Computed values

## O3TiV (R3c)
r²SCAN+rVV10 results
magnetic moment per atom: 0.0 μB/atom

## BiGaO3 (P4mm)
r²SCAN+rVV10 results
heat of formation: -1.7 eV per atom

## Ba3Mg3Sb4 (I-43d)
r²SCAN+rVV10 results
heat of formation: -0.8 eV per atom

## GeNiTe (Pca2_1)
r2SCAN meta-GGA results
mean atomic volume: 19 Å³/atom

## Ruddlesden–Popper Eu2Na2O10Ti3
DFT (PBEsol) results
calculated valence-to-conduction band gap ignoring the 4f bands, within the Hubbard-I approximation: 2.0 eV

## Cl5Cs3Cu (P-1)
r²SCAN+rVV10 results
remark: the magnetic order is undecided
maximum magnetic moment on an individual atom: 0.58 Bohr magnetons
saturation magnetic polarisation J_s: 0.04 T
ferromagnetic stabilization energy relative to the lowest competing magnetic order: 0.0 meV per magnetic atom

## InMo6S8 (R-3)
r2SCAN meta-GGA results
heat of formation: -0.8 eV per atom

## URe2Si2 (I4/mmm)
r2SCAN meta-GGA results
crystallographic density D_x: 13.00 g cm⁻³
energy relative to competing phases: 62 meV atom⁻¹
energy of cohesion: 6.39 eV per atom
N(E_F): 0.79 per eV per atom